Formula  Space group  Case  Method  Remark  Result
amorphous In-Ga-Zn oxide (In:Ga:Zn = 1:4:1)  -  Ga atom (bonded to 4 O; 2.84 Å from the defect) at an O vacancy (charge +2; the missing O was bonded to 2 Ga and 2 Zn; nearest metals Ga at 2.0 Å, Zn at 2.4 Å, Ga at 2.8 Å, Zn at 2.9 Å and Zn at 3.3 Å)  HSE06 on r2SCAN geometries  such values missed their lab check; a learned potential made the glass  ⁷¹Ga QCC (C_Q) 28.6 MHz
MgZnO2 (Pmc21) with Mo on 12.5% of the Mg sites (2.6×10²¹ cm⁻³)  -  ordered alloy, periodic array of neutral dopants, at the undoped r2SCAN lattice, site symmetry 1, no spin-orbit coupling  TASK on r2SCAN geometries  not checked against measurements; the host is distorted throughout the cell; another form is close in energy, and other methods may prefer it; one dopant per cell can't show mixed charge states  number of mobile carriers per dopant in the bands of the host 0.00
amorphous In-Ga-O with In:Ga = 3:1  -  In atom (bonded to 5 O at 2.04 to 2.19 Å), non-defective cell, melt-quench realization 5  r2SCAN with semicore states  such values missed their lab check, which had only other elements; a learned potential made the glass; the sign means little, as η is near 1  nuclear quadrupole interaction constant C_Q(¹¹⁵In) 204 MHz
bare hexagonal La2O3(0001)  -  etch step COF2(g) → COF (on 1 La and 1 O) + F (on 3 La), with the surface's La-O formed (COF2 breaking its C-F bond), 1.20 nm² cell  HSE06-D3(BJ)//r2SCAN+rVV10  not checked against measurements; the adsorbed state is a chemically bound adduct; the path starts from an adduct  energy change on adsorption of the intact reactant (negative if bound) -2.04 eV
gaseous FeH2(CO)2  -  name: dicarbonyldihydridoiron  binary-encounter-Bethe (BEB) theory on G0W0 levels//ωB97X-D3(BJ)  not checked against measurements  Maxwellian electron-impact ionization rate coefficient at Te = 2 eV 3.1e-16 m³/s; Maxwellian electron-impact ionization rate coefficient at Te = 3 eV 2.2e-15 m³/s; Maxwellian electron-impact ionization rate coefficient at Te = 5 eV 1.4e-14 m³/s; Maxwellian electron-impact ionization rate coefficient at Te = 10 eV 7e-14 m³/s
alpha-Al2O3  -  C_O-Mg_Al pair, most favourable atomic arrangement for each defect charge  hybrid DFT (HSE06)  the supercell may bias an open shell's anisotropy; its two charges lie on unlike sites or axes; a charge isn't stable at this strain; not checked against measurements  ε(+1/0) − E_VBM at -2% biaxial (001) strain 3.253 eV
H2* splitting into 2 H* on Rh(211) precovered with 2.2 hfac per nm²  -  1.78 nm² cell, hfac: hexafluoroacetylacetonate  optB88-vdW//rev-vdW-DF2  the same calculation in rev-vdW-DF2 missed its lab check on clean surfaces' barriers; the layer rearranges into a lower form than its reference; the search may have missed a lower arrangement of the layer  Ea,rev (from separately adsorbed products) 0.61 eV
zinc-blende AlAs  F-43m  vacancy of Al, net spin 2 μB at charge +1 and 3 μB at charge 0, in a metastable form at charge +1  HISS  the same atoms are lower as another defect; may be a broken-symmetry spin state; the spin is unsure; this method missed its lab check  (+/0) thermodynamic transition level above the valence band edge 0.30 eV; (+/0) thermodynamic transition level below the conduction band edge 2.08 eV
baddeleyite (ZrO2)  -  Nb_Zr, charge 0, spin 1/2, about C1 symmetry, nucleus: Nb with 7 O at 2.00 to 2.27 Å, part of the defect and with the most spin  DD-PBE0 on HSE06 geometries  transition-metal guests' couplings missed their lab check; much of the isotropic part may be the PAW potential's error; the PAW potential put a test molecule's isotropic part far off; the orbital term is left out, and may be large  A_iso(⁹³Nb) -232 MHz
amorphous In-Ga-Zn oxide (In:Ga:Zn = 2:1:3)  -  O atom (bonded to 1 In, 1 Ga and 1 Zn; 3.71 Å from the defect) at an O vacancy (charge 0; the missing O was bonded to 1 Ga and 2 Zn; nearest metals Ga at 1.4 Å, Zn at 1.5 Å, Zn at 2.1 Å, Zn at 3.1 Å and In at 3.5 Å)  DFT (r2SCAN)  not checked against measurements; a learned potential made the glass; with the core hole its sign may differ  initial-state oxygen 1s core-electron binding energy minus its mean value in the film without defects 0.09 eV; initial-state contribution to the O 1s binding energy shift, referenced to the same atom with no defect present 0.08 eV
reaction Pt(CH2CHCH2)2* + H* → Pt(CH2CHCH2)* + CH3CHCH2* on Si-terminated PtSi(011) (axes b < a < c) precovered with 2.5 H per nm²  -  supercell area of 1.58 nm²  rev-vdW-DF2  this method missed its lab check on clean surfaces' barriers; the barrier may be too low, as DFT didn't follow the whole path; DFT didn't follow the whole path  energy barrier measured from the isolated adsorbed reactants 1.79 eV
NH2 adsorbed on (111)-oriented iridium after prior adsorption of 1.9 C₅H₅ groups per nm²  -  supercell area of 1.61 nm²  r2SCAN+rVV10//rev-vdW-DF2  the same calculation in rev-vdW-DF2 missed its lab check on clean surfaces; the layer rearranges into a lower form than its reference  formation energy ΔEf with respect to gaseous NH3 and H2 -0.30 eV
shorted Hf0.5Zr0.5O2-based FeCAP (Pca21 phase, (111) orientation) with Pt(111) electrodes  -  6 cation planes thick, ordered alloy, fcc Pt strained to fit the film, abrupt single-domain model, polarization counted from cubic fluorite, with 1/2 H added for each outermost cation at its top interface, polarized toward the top interface  RPBE on r2SCAN+rVV10 geometries  not checked against measurements; an electrode reconstructed  Ez in the film (+z along the out-of-plane polarization) -1.4 MV/cm
MoF4(ads) on Mo3Si(110) with Si termination and a precoverage of 17.7 Si/nm²  -  supercell area of 1.35 nm²  optB88-vdW//rev-vdW-DF2  the same calculation in rev-vdW-DF2 missed its lab check on clean surfaces; the surface itself rearranges; a bond is so stretched that an adsorbate may be little more than its pieces; the search may have missed a lower arrangement of the layer; the clean surface was searched harder than the layer  E_ads − E_ads(clean surface), positive if weaker 1.28 eV
Ti substituting for Mo at the coincidence interface of tetragonal MoSi2(110) with β-Si3N4(0001)  -  substituting on the most compressed Mo site, one solute atom per 0.53 nm², matched at 3:1 surface cells, rotated by 29.9°, Si3N4 strained by 3.1% and 2.8%  DFT (r2SCAN)  not checked against measurements; an idealized interface, with no sites tried inside the Si3N4  impurity segregation energy with respect to a substitutional lattice site in bulk MoSi2 (negative if bound) 0.03 eV
gaseous TaCl4  -  name: tantalum tetrachloride  binary-encounter-Bethe (BEB) theory on G0W0 levels//ωB97X-D3(BJ)  not checked against measurements  total electron-impact ionization cross section at 8 eV 0.0433 Å²; total electron-impact ionization cross section at 10 eV 0.264 Å²; total electron-impact ionization cross section at 12 eV 0.463 Å²; total electron-impact ionization cross section at 15 eV 2.59 Å²; total electron-impact ionization cross section at 20 eV 7.22 Å²; total electron-impact ionization cross section at 30 eV 13.0 Å²